DFT results

As measured, unstrained GaN (P63mc) has a hole mass of 0.6 m_e (density-of-states). wurtzite gallium nitride (biaxially strained by -1% in the (0001) plane) was studied in DFT (r2SCAN), where its mh* (harmonic average over directions) equals 0.473 m0, its E_strain equals 3.266 meV per atom and its avg. in-plane stress (+ = tension) equals -4.674 GPa.